Calculated properties

[GGA-PBEsol] CsBaP (F-43m) (remark: without LO-TO splitting): highest-frequency Γ mode without LO–TO splitting = 166 cm^-1
[CAM-B3LYP] C31H19N3 (Cc), (001)-plane biaxial strain: -1.5%: calculated direct band gap = 6.012 eV